{"formula": "Si0.5Ge0.5(100), with OH on each dimer's Si and H on its Ge, on alternate sides of the row, after replacing 2.4 OH per nm² by Cl", "case": "removal of one surface atom as SiCl(g), surface area of 1.23 nm² per cell", "xc": "RPBE//r2SCAN+rVV10", "remark": "not checked against measurements; an upper bound; one random arrangement of the alloy", "energy cost of removal at the easiest site found, with any ligands abstracted from the surface [eV]": 4.52}
{"formula": "amorphous In-Ga-Zn oxide (In:Ga:Zn = 3:1:2)", "case": "H atom (neighbours Zn at 1.82 Å (which has 4 O), In at 1.90 Å (5 O); nearest O at 2.40 and 2.43 Å) at interstitial H (charge -1; as H on metal; nearest metals Zn at 1.8 Å, In at 1.9 Å, In at 2.8 Å, Zn at 3.1 Å and Ga at 3.3 Å)", "xc": "r2SCAN", "remark": "such values missed their lab check, which had only other elements; a learned potential made the glass; usually not the lowest form at this charge", "quadrupolar coupling C_Q(²H) [MHz]": -0.026, "quadrupolar asymmetry": 0.81}
{"formula": "NbCl5(CO)⁻(g) → NbCl5⁻(g) + CO(g)", "xc": "ωB97M-V//ωB97X-D3(BJ)", "remark": "not checked against measurements; far from the other functionals", "D(0 K) [eV]": 0.35}
{"formula": "gaseous TiClBr⁺", "case": "cation of: bromochlorotitanium", "xc": "ωB97M-V//ωB97X-D3(BJ)", "multiplicity of the electronic ground state": 2}
{"formula": "bare β-Si3N4(0001)", "case": "etch step *Si + *NH2 + HCl(g) → *Si-Cl + NH3(g) (HCl turning NH2 into NH3; once the site has reacted with 2 HCl), 1.50 nm² cell", "xc": "transition-state theory on rev-vdW-DF2//r2SCAN+rVV10", "remark": "not checked against measurements; the products lie above the transition state; the surface is metastable, as it has a lower form", "log10 of the rate of passage through the TS in s⁻¹ per free site from the gas-phase reactant at 1 Torr and 250 °C": 3.7, "log10 of the rate of passage through the TS in s⁻¹ per free site from the gas-phase reactant at 1 Torr and 600 °C": 3.5, "log10 of the rate constant in s⁻¹ for reaction from the adsorbed state at 25 °C": 4.2, "log10 of the rate constant in s⁻¹ for reaction from the adsorbed state at 250 °C": 7.9, "log10 of the rate constant in s⁻¹ for reaction from the adsorbed state at 600 °C": 10.0}
{"formula": "dissociation of adsorbed CH3CH2CH3 into adsorbed CH3CH2CH2 and H on Ru(0001)", "xc": "rev-vdW-DF2", "remark": "not checked against measurements", "ΔrE for separately adsorbed species [eV]": -0.27}
{"formula": "initially bare Al(100), after adsorbing 25.1 F per nm²", "case": "reaction 1/2 F2(g) → F(surface), 1.27 nm² cell", "xc": "RPBE//r2SCAN+rVV10", "remark": "r2SCAN+rVV10 missed its lab check; a rebuilt layer, which a real surface needn't reach", "average reaction energy from zero to this coverage [eV]": -4.37, "mean energy change of the reaction on going from 18.9 nm⁻² to this coverage [eV]": -4.65}
{"formula": "hydroxylated α-cristobalite SiO2(101) with 4.9 single silanols per nm²", "case": "reaction O-HfBr3* + H2O + H2O → O-HfBr2(OH)* + HBr + H2O (co-reactant's ligand exchange; following O-H* + HfBr4 → O-HfBr3* + HBr; the grafted Hf is bonded to one O and one OH of the surface), A = 1.63 nm² per surface cell", "xc": "RPBE//r2SCAN+rVV10", "remark": "r2SCAN+rVV10 missed its lab check on barriers; a lower path may exist; the products lie above the transition state; the saddle covers only part of the step", "ΔE‡ (from the adsorbed state) [eV]": 0.94, "apparent barrier referenced to separated reactants [eV]": 0.14, "energetic span of the reaction path, desorption included (largest rise from any state to a later one) [eV]": 0.97}
{"formula": "an isolated pair of neutral Sr and Zr atoms", "case": "lowest electronic state found", "xc": "scalar-relativistic r2SCAN", "E_HOMO at R = 0.3 Å [eV]": -4.46, "E_HOMO at R = 0.35 Å [eV]": -4.41, "E_HOMO at R = 0.4 Å [eV]": -4.66, "E_HOMO at R = 0.45 Å [eV]": -5.51, "E_HOMO at R = 0.5 Å [eV]": -4.52, "E_HOMO at R = 0.6 Å [eV]": -4.55}
{"formula": "ferroelectric LiNbO3", "sg": "R3c", "case": "Na on Li's site", "xc": "r2SCAN with HSE06 band edges", "remark": "the carriers may be the host's own; a charge may not be stable; the host's gap is unsure; the carriers probably lie mostly on the host's atoms", "(4+/3+) level relative to the valence band maximum [eV]": 0.86, "(4+/3+) level's depth below the conduction band minimum [eV]": 4.17}
{"formula": "scandium trialuminide (Al3Sc)", "sg": "Pm-3m", "case": "O_i, lowest-energy site, O coordinated by 3 Al and 1 Sc, O from H2O with H2 as by-product", "xc": "PBEsol on rescaled r2SCAN geometries", "remark": "not checked against measurements", "E_sol (no ZPE) [eV]": -0.26, "solution energy including r2SCAN zero-point energy [eV]": -0.47}
{"formula": "reaction TaH(Cp)* → Ta(Cp)* + H* on Si-terminated TaSi2(10-12)", "xc": "optB88-vdW//rev-vdW-DF2", "remark": "this method puts whole depositions too far uphill", "ΔrE for separately adsorbed species [eV]": 0.12}
{"formula": "4-formula-unit SrTiO3 perovskite supercell with 3 Ba substituted for Sr", "case": "lowest arrangement found, (001) film clamped to the lattice of SrMoO3, space group Pm", "xc": "PBEsol", "remark": "not checked against measurements; for one orientation of the dopants", "min. optical phonon freq. at Γ (20 atoms/cell, no NAC) [cm⁻¹]": 94, "Gamma-point frequency of the top optical branch (20-atom cell, nonanalytic term omitted) [cm⁻¹]": 784}
{"formula": "CN on CH3C/Rh(111) at a precoverage of 5.0 CH3C/nm²", "case": "in-plane cell area 1.01 nm²", "xc": "rev-vdW-DF2", "remark": "this method missed its lab check on clean surfaces", "ΔEf (vs. CH4(g), NH3(g), H2(g)) [eV]": 2.04, "change in E_ads with respect to the pristine surface (positive = less strongly bound) [eV]": -0.17}
{"formula": "structural model 2 of SiO2 on (001)-oriented Si", "case": "O atom (bonded to 2 Si at 1.57 to 1.81 Å with an angle of 158°; 2.2 Å from the defect's centre; 2.1 Å into the amorphous SiO2 from the interface) at interstitial H (charge -1; 3.8 Å into the amorphous SiO2 from the interface) in a stack", "xc": "HSE06", "remark": "one small model of the interface", "IAO partial charge on O in the ground state [e]": -0.93}
{"formula": "Ge(111), with one H on each top Ge atom", "case": "etch step (*Ge)3GeH + H2O(g) → (*Ge)2GeH(OH) + *GeH (H2O breaking the Ge-Ge back bond), 1.25 nm² cell", "xc": "transition-state theory on RPBE//r2SCAN+rVV10", "remark": "r2SCAN+rVV10 missed its lab check on barriers", "log10 of the rate of passage through the TS in s⁻¹ per free site from the gas-phase reactant at 1 Torr and 25 °C": -35.0, "log10 of the rate of passage through the TS in s⁻¹ per free site from the gas-phase reactant at 1 Torr and 250 °C": -18.9, "log10 of the rate of passage through the TS in s⁻¹ per free site from the gas-phase reactant at 1 Torr and 600 °C": -10.1}
{"formula": "tetragonal HfO2:In,Ta (P42/nmc, 6.25% In and 6.25% Ta relative to all cations)", "case": "no applied stress, one SQS realization with cell contents Hf28In2Ta2O64", "xc": "r2SCAN+rVV10", "remark": "not checked against measurements; the tetragonal cell is distorted, and is tetragonal only on average", "tr(ε∞)/3": 4.77}
{"formula": "Au3Cd", "sg": "Pm-3m", "case": "r2SCAN-optimized geometry", "xc": "PBEsol + Boltzmann transport with a constant mean free path", "remark": "the same calculation in r2SCAN missed its lab check", "295 K ordinary Hall coeff. (low field, − for electrons, + for holes) [×10⁻¹⁰ m³/C]": -0.758}
{"formula": "cadmium (Cd)", "sg": "P6_3/mmc", "case": "slip by 1/3[-12-10] on the (10-10) plane", "xc": "RPBE on r2SCAN geometries", "remark": "not checked against measurements", "γ_usf with in-plane atomic positions held fixed and relaxation along the plane normal [mJ/m²]": 193}
{"formula": "zirconium silicate (ZrSiO4)", "sg": "I4_1/amd", "case": "Gd_Si", "xc": "HSE06", "nearest-neighbor Gd-O distance (charge state 0) [angstrom]": 2.05, "displacement of Gd from the lattice site in charge state 0 [angstrom]": 0.62, "nearest-neighbor Gd-O distance (charge state -1) [angstrom]": 2.07, "displacement of Gd from the lattice site in charge state -1 [angstrom]": 0.68}
{"formula": "the gas-phase dissociative electron attachment e⁻ + nPrOH → C2H5⁻ + CH2OH", "case": "parent molecule: 1-propanol", "xc": "B2GP-PLYP-D3(BJ)//ωB97X-D3(BJ)", "remark": "not checked against measurements", "thermochemical reaction threshold ΔE(0 K) [eV]": 3.86}
{"formula": "amorphous HfO2 with 6.7 OH per nm²", "case": "MoCl5 adsorbed on a full inhibitor layer of (dimethylamino)trimethylsilane (bound by SiMe3(NMe2) + H* → SiC3H9* + C2H7N; 2.5 per nm²), 1.19 nm² cell", "xc": "transition-state theory on r2SCAN+rVV10", "remark": "not checked against measurements; one patch of a glass that a learned potential made; with estimated vibrations", "Arrhenius activation energy Ea,des for desorption of the intact molecule, T = 400 °C [eV]": 0.59, "log10 of the attempt frequency for molecular desorption in s⁻¹ at 400 °C": 16.5, "log10 of the rate coefficient for molecular desorption in s⁻¹ at 250 °C": 10.8, "log10 of the rate coefficient for molecular desorption in s⁻¹ at 400 °C": 12.1, "log10 of the rate coefficient for molecular desorption in s⁻¹ at 550 °C": 12.9}
{"formula": "3C-SiC (F-43m) with Te on 6.25% of the C sites (3.0×10²¹ cm⁻³)", "case": "periodic array of neutral dopants, at the undoped r2SCAN lattice, no spin-orbit coupling", "xc": "HSE06 on r2SCAN geometries", "remark": "not checked against measurements", "free-electron density normalized to the dopant density (n/N_dop)": 2, "calculated undoped band-gap energy Eg0 [eV]": 2.223}
{"formula": "clean (110) facet of W", "case": "reaction Hf(OtBu)4 → Hf(OtBu)3* + OtBu* (Hf(OtBu)4 = tetrakis(tert-butoxo)hafnium) at a full inhibitor layer of butanal (bound by butanal → C4H7O* + ½ H2; 4.0 per nm²), less one molecule per cell,, A = 1.48 nm² per cell", "xc": "r2SCAN+rVV10", "remark": "not checked against measurements; from a constrained structure, not a true saddle", "transition-state energy referenced to the reactants at infinite separation [eV]": 1.67, "barrier height measured from the adsorbed state [eV]": 2.81, "inhibitor-induced shift in transition-state energy (inhibited minus uninhibited surface, each at its best site) [eV]": 4.58}